First-principles data

Formula  Space group  Case  Theory  Remark  Result
Os (osmium)  P63/mmc  isolated [10-10] nanowire with a diameter of 0.87 nm, made, temperature 300 K, axial current flow, 20 atoms in the 1D unit cell  r²SCAN  not checked against measurements; magnetic here, unlike the bulk, perhaps spuriously; functionals differ widely on its moments  ballistic-limit conductance (chemical potential shift Δμ = -0.2 eV) 5.11 G₀; ballistic-limit conductance (chemical potential shift Δμ = -0.1 eV) 4.93 G₀; ballistic-limit conductance (chemical potential shift Δμ = +0.1 eV) 4.55 G₀; ballistic-limit conductance (chemical potential shift Δμ = +0.2 eV) 5.15 G₀
HfN (hafnium nitride)  Fm-3m  sodium-for-hafnium substitution  r²SCAN  not checked against measurements  solution energy of Na relative to bulk Na and bulk Hf 1.01 eV
Cu (copper)  Fm-3m  C–vacancy complex, C adjacent to 5 Cu  r²SCAN  not checked against measurements  Eb of interstitial C to the vacancy (no ZPE, Eb > 0 for attraction) 0.16 eV; ZPE-corrected binding energy of interstitial carbon to the vacancy (positive for attraction) 0.18 eV
aqueous cleavage of the Si-O bond of Si(CH3)3-OSi(OH)3 (a cluster model of a silylated oxide or low-k film) by F⁻  -  associative pathway, 3 additional explicit waters, etchant concentration 1 mol/L  PBE0-D3(BJ)/SMD//B3LYP-D4  this method missed its lab check  complexation free energy at 25 °C (reactant complex minus separated reactants) 13.5 kJ/mol; first transition-state free energy referenced to the reactants at infinite separation (silicon–fluorine bond formation, 25 °C) 97.6 kJ/mol; ΔG of the adduct intermediate with respect to the separate reactants at 25 °C 84.1 kJ/mol; Gibbs free energy of TS2 (Si–O bond cleavage) relative to the separated reactants at 25 °C 88.4 kJ/mol; relative Gibbs energy of the post-reaction complex (25 °C, separated reactants as zero) 53.1 kJ/mol
SiH3(NiPr2)(ads) on surface-fluorinated α-phase Al2O3(0001) with 15.3 bridging F per 100 Å²  -  adsorbed as the whole molecule, 0.73 per square nanometre  ωB97M-V//r2SCAN+rVV10  not checked against measurements  Ead (negative values indicate attraction to the surface) -0.50 eV
otherwise hydrogen-terminated Si(111) surface  -  reaction NH3(g) → NH2* + H* (dissociative adsorption) at two neighbouring top atoms (bare Si and bare Si), 1.15 nm² simulation cell  RPBE//r2SCAN+rVV10  r2SCAN+rVV10 missed its lab check on barriers  activation energy with respect to the adsorbed reactant 0.46 eV; ΔE‡ measured from the infinitely separated reactants -0.60 eV; barrier for the reverse reaction 1.49 eV
erbium-doped HfO2 in the polar Pca2_1 phase, Er on 12.5% of cation sites with compensating V_O on 3.12% of O sites  -  zero external stress, single Hf28Er4O62 SQS cell, concerted ferroelectric switching via tetragonal geometry  r2SCAN+rVV10  -  mean anion shift relative to the cation sublattice 0.416 angstrom; average effective charge carried by an anion during switching -1.99 e
one Pd atom on free-standing graphene with a 21.8° tilt boundary of pentagons and heptagons  -  where it lands, in a periodic sheet of 96 atoms  r2SCAN+rVV10  -  work function on the side with the atom 4.13 eV
reaction acac* + HI* → Hacac* + I* on Ni(111)  -  Hacac: acetylacetone (enol), acac: acetylacetonate  r2SCAN+rVV10//rev-vdW-DF2  not checked against measurements  reaction energy with each species adsorbed separately -1.55 eV
amorphous 10:1:1 indium-gallium-zinc oxide  -  In atom (neighbours O at 2.07, 2.08 and 2.09 Å; nearest metal In at 3.20 Å; 1.69 Å from the defect) with the most spin in its sphere at an O vacancy (charge +1; the missing O was bonded to 3 In; nearest metals In at 1.7 Å, In at 2.1 Å, In at 2.7 Å, In at 3.0 Å and In at 3.5 Å)  r²SCAN  a learned potential made the glass; the structure isn't a minimum in HSE06; this form is never the stable one in HSE06  s-orbital spin population in the atom's PAW sphere 0.093 electrons; p-electron spin moment of the atom within its PAW sphere 0.087 electrons; spin-up minus spin-down d occupation in the atom's PAW sphere 0.005 electrons
bare CoSi2(111), ending in a Si-Co-Si trilayer  -  surface Si atom (bonded to 3 Co and 2 Si, and to N of the adsorbate; 0.1 Å above the adsorbate-free surface's top heavy atom; one of 3 alike) beside intact adsorbed Zr(NMe2)4, coverage 0.91 per nm²  r2SCAN+rVV10  -  distance from Si to its nearest bonded Co neighbour 2.26 angstrom; largest bonded Si–Co distance 2.30 angstrom; min. Si-Si bond distance 2.58 angstrom; maximum Si–Si bond length 2.60 angstrom; surface–adsorbate Si–N bond length 1.86 angstrom
pristine TiN(100)  -  tricarbonyl(trimethylenemethane)ruthenium adsorbed on a full inhibitor layer of butyltrihydroxysilane (bound by Si(nBu)(OH)3 → SiC4H11O3* + ½ H2; 5.6 per nm²), less one molecule per cell,, 1.78 nm² supercell, gas pressure 10 Pa  transition-state theory on rev-vdW-DF2//r2SCAN+rVV10  not checked against measurements; with estimated vibrations  log10 of the fractional coverage of physisorbed or chemisorbed intact molecules in equilibrium with the gas at 250 °C, not counting reactions -9.1
Ru_Si in Mo3Si(110) (Si termination, depth 3.2 Å)  -  -  r2SCAN+rVV10 on rescaled rev-vdW-DF2 geometries  the same calculation in rev-vdW-DF2 missed its lab check on pure metals  formation energy of substitutional Ru on the Si site (referenced to the elemental solids) 1.91 eV
2H-WSe2 (P63/mmc) with N on 6.25% of the Se sites (2.0×10²¹ cm⁻³)  -  bulk layered crystal, periodic array of neutral dopants, at the undoped r2SCAN+rVV10 lattice, no spin-orbit coupling  r2SCAN on r2SCAN+rVV10 geometries  not checked against measurements; its carriers are neither clearly free nor bound  EC(doped) − EC(undoped) with the host cores aligned 0.161 eV; fraction of spectral weight preserved at the conduction band edge 84 %; atom-projected weight of N at the conduction band edge EC 0.6 %
bixbyite In2O3  Ia-3  F on O's site next to interstitial F, charge +1, spin 1/2, about C1 symmetry, nucleus: O with 4 In at 2.21 to 2.26 Å and 1 O at 2.46 Å, 2.46 Å from the atom with the most spin  PBEsol on HSE06 geometries  -  isotropic ¹⁷O hyperfine constant A_iso -14.7 MHz; ¹⁷O axial hyperfine parameter b with A∥ = a + 2b -44.9 MHz; eQV_zz/h at the ¹⁷O nucleus -5.09 MHz; net unpaired spin inside the atomic Voronoi polyhedron 0.287 electrons
Ge (germanium)  Fd-3m  under uniaxial strain perpendicular to (110), in-plane lattice parameters fixed  r²SCAN  -  stiffness of the softest long-wavelength acoustic mode at a tensile strain of 21% 11.3 GPa
zinc-blende GeSi  -  silver-for-silicon substitution  HSE06  -  minimum Ag–Ge interatomic distance in charge state +1 2.48 angstrom; off-centre displacement of the Ag atom at charge +1 0.09 angstrom; minimum Ag–Ge interatomic distance in charge state 0 2.45 angstrom; off-centre displacement of the Ag atom at charge 0 0.02 angstrom; minimum Ag–Ge interatomic distance in charge state -1 2.42 angstrom; off-centre displacement of the Ag atom at charge -1 0.01 angstrom
amorphous In-Ga-Zn oxide (In:Ga:Zn = 2:1:2)  -  Zn atom (bonded to 4 O at 1.91 to 2.01 Å), defect-free, quenched sample 2  r2SCAN with semicore states  such values missed their lab check; a learned potential made the glass  C_Q (e²qQ/h) of ⁶⁷Zn 22.7 MHz
low-density a-InGaZnO4 (ρ = 5.24 g/cm³)  -  O atom (bonded to 2 In and 1 Zn; 3.00 Å from the defect) at interstitial H (charge -1; as H on metal; nearest metals Ga at 1.6 Å, Zn at 1.8 Å, Ga at 3.0 Å, Zn at 3.2 Å and Ga at 3.3 Å)  r²SCAN  such values missed their lab check; a learned potential made the glass; usually not the lowest form at this charge  ¹⁷O quadrupole coupling C_Q (eQV_zz/h) 5.75 MHz; EFG asymmetry parameter η 0.15
RhCl* on O-precovered Rh(111), 7.9 O nm⁻²  -  periodic surface cell of 1.01 square nanometres  rev-vdW-DF2  the layer rearranges into a higher form than its reference, and a lower one may exist; the search may have missed a lower arrangement of the layer  nearest-neighbour distance from adsorbate Rh to surface Rh 2.42 angstrom; shortest Cl–Rh bond length between adsorbate and surface 2.43 angstrom; Rh–Cl bond length in the adsorbate 2.33 angstrom
pair of neutral Ca and W atoms in vacuum  -  state: lowest found, energy reference: free atoms  scalar-relativistic Hartree-Fock  not checked against measurements; lacks spin-orbit coupling, which matters here  energy relative to the separated atoms at R = 1 Å 149.2 eV; energy relative to the separated atoms at R = 1.1 Å 97.84 eV; energy relative to the separated atoms at R = 1.2 Å 66.07 eV; energy relative to the separated atoms at R = 1.3 Å 45.15 eV; energy relative to the separated atoms at R = 1.4 Å 30.96 eV; energy relative to the separated atoms at R = 1.5 Å 21.53 eV
amorphous indium gallium oxide with an atomic In:Ga ratio of 1:5  -  Ga atom (with a share of the trapped electrons; neighbours O at 1.92, 1.93, 2.00 and 2.15 Å; nearest metal Ga at 2.44 Å; 1.85 Å from the defect) at an O vacancy (charge 0; the missing O was bonded to 3 Ga; nearest metals Ga at 1.5 Å, Ga at 1.8 Å, Ga at 2.1 Å, Ga at 3.2 Å and Ga at 3.5 Å)  LAK on r2SCAN geometries  such values missed their lab check; a learned potential made the glass; the sign means little, as η is near 1  ⁷¹Ga quadrupole coupling constant (C_Q) -27.3 MHz; EFG asymmetry parameter η 0.87
W_3 cluster on α-cristobalite SiO2(101) with 4.9 Si-CH3 groups per nm²  -  most stable structure located, not reacted with the substrate  PBEsol  the same calculation in r2SCAN+rVV10 missed its lab check; rests on an intact structure that is metastable against reacting with the surface  per-atom dissociation energy of the supported cluster into isolated adatoms 3.80 eV; dissociation energy for loss of one atom as an isolated adatom 5.81 eV; E/atom above the bulk metal 5.12 eV; average binding energy per atom of the supported cluster, free-atom reference (positive = bound) 4.03 eV
amorphous 1:1:2 indium-gallium-zinc oxide  -  In atom (bonded to 6 O; 3.39 Å from the defect) at interstitial H (charge -1; as H on metal; nearest metals Ga at 1.7 Å, In at 1.9 Å, Zn at 2.7 Å, In at 3.1 Å and Zn at 3.2 Å)  r²SCAN  not checked against measurements; a learned potential made the glass; usually not the lowest form at this charge; without the cell's charged background, about 0.2 eV higher per unit of positive charge; with the core hole its sign may differ  In 1s XPS binding energy shift (initial-state approximation) referenced to the mean of all In sites in the defect-free film -0.14 eV; initial-state ΔBE(In 1s) vs. the same atom without the defect 0.10 eV
MoO(PhEt) adsorbed on Mo(321)  -  PhEt: ethylbenzene  rev-vdW-DF2  this method missed its lab check  ΔE_form (ref. Mo(s), CH4(g), H2O(g), H2(g)) 3.34 eV
WC-type molybdenum phosphide  -  -  optB88-vdW//rev-vdW-DF2  not checked against measurements  ΔfH at T = 298 K, harmonic, referenced to Mo(s) + black P -0.634 eV atom⁻¹
amorphous 1:2:1 indium-gallium-zinc oxide  -  O atom (bonded to 2 Ga and 1 Zn at 1.86 to 1.96 Å), quenched sample no. 3, free of defects  r2SCAN with semicore states  such values missed their lab check; a learned potential made the glass  ¹⁷O quadrupole coupling C_Q (eQV_zz/h) 5.06 MHz
aqueous-phase ligand exchange between [MoCl5(H2O)] and Cl⁻ yielding [MoCl6]⁻ + H2O  -  -  ωB97M-V/SMD//B3LYP-D4 with 12 explicit outer waters  this method missed its lab check; the method's mean absolute error on like measurements is 1.8 log units; a species often fell apart among outer waters  log10 of the association constant at 25 °C -3.7; ΔG° of reaction at 25 °C 21.1 kJ/mol
gas-phase reaction Rh(thd)(CO)2 → Rh(thd)(CO) + CO  -  thd: 2,2,6,6-tetramethyl-3,5-heptanedionato  a collision-limit estimate on PBE0-D3(BJ)  not checked against measurements  log10 of an upper bound on the high-pressure rate constant in s⁻¹ at 200 °C -6.5; log10 of an upper bound on the high-pressure rate constant in s⁻¹ at 300 °C -2.2; log10 of an upper bound on the high-pressure rate constant in s⁻¹ at 400 °C 0.9
monoclinic hafnium oxide  P21/c  boron-for-hafnium substitution, 1E20 defects/cm3 of charge -1, B shifted off its lattice site (interstitial-like, adjacent vacancy), phonon scattering by carriers not included  PBEsol (partly with r2SCAN force constants) + T-matrix and Boltzmann transport  the same calculation in r2SCAN missed its lab check on dopants that give free carriers; the host's anharmonic force constants fit less well than usual  average phonon-defect scattering rate at 1.5 THz due to the mass difference only 0.91 ns⁻¹; average phonon-defect scattering rate at 2 THz due to the mass difference only 2.7 ns⁻¹; average phonon-defect scattering rate at 3 THz due to the mass difference only 14 ns⁻¹; average phonon-defect scattering rate at 4 THz due to the mass difference only 39 ns⁻¹; average phonon-defect scattering rate at 6 THz due to the mass difference only 52 ns⁻¹; average phonon-defect scattering rate at 8 THz due to the mass difference only 16 ns⁻¹
Ge (Fd-3m) with As on 0.463% of the Ge sites (2.0×10²⁰ cm⁻³)  -  periodic array of neutral dopants, at the undoped r2SCAN lattice, no spin-orbit coupling, conduction band edge taken at L  TASK on r2SCAN geometries  the same calculation in HSE06 missed its lab check; the band edge that is followed isn't the host's outermost in this method  calculated ΔEg on doping (host-like band edges) -0.019 eV
wurtzite-type AlN substituted with beryllium on 6.25% of the cation sites and compensating nitrogen vacancies on 2.08% of the nitrogen sites  -  cell and ions relaxed to zero stress, single Al45Be3N47 SQS cell  r2SCAN+rVV10  -  basal-plane static dielectric constant at fixed strain 7.95; ε33^S (static) 9.36